Simulation summary

[HSE06 on r²SCAN+rVV10 geometries] polar orthorhombic (Pca21) Hf0.5Zr0.5O2 with La on 6.25% of the cation sites and compensating vacancies on 1.56% of the O sites, clamped to the polar phase's (111) plane at -3% biaxial strain, in its own lowest orientation, one quasi-random Hf15Zr15La2O63 cell (remark: not checked against measurements): offset of the highest occupied level from that of the polar Pca2_1 film, aligned at the anions = -0.01 eV, CBM position referenced to the CBM of the polar Pca21 film, using anion alignment = 0.01 eV
[HSE06 on r²SCAN+rVV10 geometries] Ge-doped tetragonal Hf0.5Zr0.5O2 (P42/nmc) with 6.25% of the cation sites substituted, 0% biaxial strain relative to the polar phase's (001) plane, lowest-energy orientation for this phase, one Hf15Zr15Ge2O64 SQS cell (remark: not checked against measurements; the tetragonal cell is distorted, and is tetragonal only on average): offset of the highest occupied level from that of the polar Pca2_1 film, aligned at the anions = -0.12 eV, CBM position referenced to the CBM of the polar Pca21 film, using anion alignment = 0.34 eV
[HSE06 on r²SCAN+rVV10 geometries] polar orthorhombic ZrO2 (space group Pca2₁), coherent with the (111) plane of the polar phase at +1% biaxial strain, in its own most stable orientation (remark: not checked against measurements): offset of the highest occupied level from that of the polar Pca2_1 film, aligned at the anions = 0.00 eV, CBM position referenced to the CBM of the polar Pca21 film, using anion alignment = 0.00 eV
[HSE06 on r²SCAN+rVV10 geometries] polar orthorhombic (Pca21) ZrO2 with Si on 6.25% of the cation sites, -2% biaxial strain relative to the polar phase's (111) plane, lowest-energy orientation for this phase, one Zr30Si2O64 SQS cell (remark: not checked against measurements; the polar phase is strongly distorted; the best-oriented polar phase is strongly distorted): offset of the highest occupied level from that of the polar Pca2_1 film, aligned at the anions = 0.00 eV, CBM position referenced to the CBM of the polar Pca21 film, using anion alignment = 0.00 eV
[HSE06 on r²SCAN+rVV10 geometries] Gd-doped monoclinic Hf0.5Zr0.5O2 (P21/c) with Gd on 6.25% of cation sites and charge-compensating vacancies on 1.56% of O sites, +1% biaxial strain relative to the polar phase's (001) plane, lowest-energy orientation for this phase, one Hf15Zr15Gd2O63 SQS cell (remark: not checked against measurements; 4f levels left out): offset of the highest occupied level from that of the polar Pca2_1 film, aligned at the anions = -0.04 eV, CBM position referenced to the CBM of the polar Pca21 film, using anion alignment = 0.46 eV
[HSE06 on r²SCAN+rVV10 geometries] Ce-substituted Pbca HfO2 (antipolar orthorhombic), Ce/(all cations) = 6.25%, -2% biaxial strain relative to the polar phase's (111) plane, lowest-energy orientation for this phase, one Hf30Ce2O64 SQS cell (remark: not checked against measurements): offset of the highest occupied level from that of the polar Pca2_1 film, aligned at the anions = -0.12 eV, CBM position referenced to the CBM of the polar Pca21 film, using anion alignment = 0.05 eV
[HSE06 on r²SCAN+rVV10 geometries] polar orthorhombic (Pca21) Hf0.5Zr0.5O2 with Ce on 6.25% of the cation sites, clamped to the polar phase's (001) plane at +2% biaxial strain, in its own lowest orientation, one quasi-random Hf15Zr15Ce2O64 cell (remark: not checked against measurements): offset of the highest occupied level from that of the polar Pca2_1 film, aligned at the anions = -0.01 eV, CBM position referenced to the CBM of the polar Pca21 film, using anion alignment = 0.05 eV
[HSE06 on r²SCAN+rVV10 geometries] polar orthorhombic ZrO2 (space group 29) with cation-site Sr at 3.12% and compensating O vacancies on 1.56% of the O sublattice, +3% biaxial strain relative to the polar phase's (001) plane, lowest-energy orientation for this phase, one Zr31SrO63 SQS cell (remark: not checked against measurements): offset of the highest occupied level from that of the polar Pca2_1 film, aligned at the anions = -0.07 eV, CBM position referenced to the CBM of the polar Pca21 film, using anion alignment = 0.09 eV
[HSE06 on r²SCAN+rVV10 geometries] polar orthorhombic ZrO2 (space group 29) with cation-site Al at 6.25% and compensating O vacancies on 1.56% of the O sublattice, -1% biaxial strain relative to the polar phase's (001) plane, lowest-energy orientation for this phase, one Zr30Al2O63 SQS cell (remark: not checked against measurements): offset of the highest occupied level from that of the polar Pca2_1 film, aligned at the anions = 0.00 eV, CBM position referenced to the CBM of the polar Pca21 film, using anion alignment = 0.00 eV
[HSE06 on r²SCAN+rVV10 geometries] tetragonal (P42/nmc) phase of ZrO2 doped with Mg on 3.12% of cation sites, with 1.56% of the O sites vacant for charge compensation, 0% biaxial strain relative to the polar phase's (001) plane, lowest-energy orientation for this phase, one Zr31MgO63 SQS cell (remark: not checked against measurements): offset of the highest occupied level from that of the polar Pca2_1 film, aligned at the anions = -0.12 eV, CBM position referenced to the CBM of the polar Pca21 film, using anion alignment = 0.33 eV
[HSE06 on r²SCAN+rVV10 geometries] tetragonal (P42/nmc) phase of HfO2 doped with Mg on 3.12% of cation sites, with 1.56% of the O sites vacant for charge compensation, +1% biaxial strain relative to the polar phase's (001) plane, lowest-energy orientation for this phase, one Hf31MgO63 SQS cell (remark: not checked against measurements; the tetragonal cell is distorted, and is tetragonal only on average): offset of the highest occupied level from that of the polar Pca2_1 film, aligned at the anions = 0.01 eV, CBM position referenced to the CBM of the polar Pca21 film, using anion alignment = 0.42 eV
[HSE06 on r²SCAN+rVV10 geometries] orthorhombic antipolar HfO2 (space group No. 61, Pbca) containing calcium on 3.12% of its cation sites and charge-balancing oxygen vacancies on 1.56% of its O sites, +1% biaxial strain relative to the polar phase's (111) plane, lowest-energy orientation for this phase, one Hf31CaO63 SQS cell (remark: not checked against measurements): offset of the highest occupied level from that of the polar Pca2_1 film, aligned at the anions = -0.08 eV, CBM position referenced to the CBM of the polar Pca21 film, using anion alignment = 0.29 eV
[HSE06 on r²SCAN+rVV10 geometries] polar orthorhombic (Pca21) Hf0.5Zr0.5O2 with Ti on 6.25% of the cation sites, -2% biaxial strain relative to the polar phase's (001) plane, lowest-energy orientation for this phase, one Hf15Zr15Ti2O64 SQS cell (remark: not checked against measurements): offset of the highest occupied level from that of the polar Pca2_1 film, aligned at the anions = -0.05 eV, CBM position referenced to the CBM of the polar Pca21 film, using anion alignment = -0.08 eV
[HSE06 on r²SCAN+rVV10 geometries] polar orthorhombic ZrO2 (space group 29) with cation-site Ba at 3.12% and compensating O vacancies on 1.56% of the O sublattice, 0% biaxial strain relative to the polar phase's (001) plane, lowest-energy orientation for this phase, one Zr31BaO63 SQS cell (remark: not checked against measurements): offset of the highest occupied level from that of the polar Pca2_1 film, aligned at the anions = 0.00 eV, CBM position referenced to the CBM of the polar Pca21 film, using anion alignment = 0.00 eV
[HSE06 on r²SCAN+rVV10 geometries] t-phase Hf0.5Zr0.5O2 (space group P42/nmc), -3% biaxial strain relative to the polar phase's (111) plane, lowest-energy orientation for this phase, one Hf16Zr16O64 SQS cell (remark: not checked against measurements; the tetragonal cell is distorted, and is tetragonal only on average): offset of the highest occupied level from that of the polar Pca2_1 film, aligned at the anions = -0.26 eV, CBM position referenced to the CBM of the polar Pca21 film, using anion alignment = 0.13 eV
[HSE06 on r²SCAN+rVV10 geometries] orthorhombic antipolar Hf0.5Zr0.5O2 (space group No. 61, Pbca) containing magnesium on 3.12% of its cation sites and charge-balancing oxygen vacancies on 1.56% of its O sites, 0% biaxial strain relative to the polar phase's (111) plane, lowest-energy orientation for this phase, one Zr16Hf15MgO63 SQS cell (remark: not checked against measurements): offset of the highest occupied level from that of the polar Pca2_1 film, aligned at the anions = -0.11 eV, CBM position referenced to the CBM of the polar Pca21 film, using anion alignment = 0.06 eV